Calculated properties

According to hybrid DFT (HSE06), Li3Nd3Mo2O12 (Ia-3d) (remark: 4f levels left out) has a computed direct band gap of 3.95 eV.